CsRbCaF4 [I4mm] by GGA-PBEsol => incompressibility 38 GPa
Ba2SrIn2 [P-3m1, trigonal] by r²SCAN => average DOS within approximately ±0.2 eV of the Fermi level 0.643 states/eV per atom, intraband plasma frequency ωp (isotropic average) 1.881 eV, basal-plane Drude plasma energy ħω_p 1.964 eV, Drude plasma energy ħω_p along the c axis 1.702 eV, orientationally averaged ρλ figure of merit 52.17 10⁻¹⁶ Ω m², ρ0λ within the basal plane 47.29 10⁻¹⁶ Ω m²
ordered Mg0.4Cd0.6S [R-3m, rhombohedral], on the lattice of Mg2Pb3S5 by r²SCAN (remark: without LO-TO splitting) => ω_max(Γ) 301 cm-1
Fe3Co4Ge [P4/mmm], at 4 GPa by r²SCAN => a 4.001 Å, cell length c 5.667 Å, density 8.709 g cm⁻³, average nearest-neighbor distance ⟨dNN⟩ 2.445 Å, minimum first-shell distance around Fe 2.438 Å, largest Fe–ligand distance in the first coordination shell 2.465 Å
Sc2TeSeH2 [P-6m2, hexagonal] by GGA-PBEsol => mean atomic volume 14.6 A^3/atom
Sc4ZrO4 [I4/m, tetragonal], on the lattice of Sc4ZrN4 by WC => average DOS within approximately ±0.2 eV of the Fermi level 0.526 states/eV per atom
L12 Fe3Ga by r²SCAN+SOC => total magnetic moment per atom 1.82 μB/atom
SrMgZnAl2 [I-4m2, tetragonal] by r²SCAN => enthalpy of formation -0.18 eV per atom
CdLaZnIn2 [I4mm, tetragonal] by r²SCAN+rVV10 => average DOS within approximately ±0.2 eV of the Fermi level 0.248 states/eV per atom
rock-salt ScS [Fm-3m], +3.6% uniaxial strain along [110] by HSE => average DOS within approximately ±0.2 eV of the Fermi level 0.409 states/eV per atom, avg. Fermi velocity vF 9.008 10⁵ m/s, energy relative to the unstrained structure 7.817 meV per atom, uniaxial normal stress (compression negative) 3.845 GPa
ZrHf2SSe5 [P3m1, trigonal] by HISS => calculated lowest direct band-gap energy E_dir 2.254 eV
NaNCO [Cmcm] by GW (G0W0 from HSE06) => calculated bandgap 8.58 eV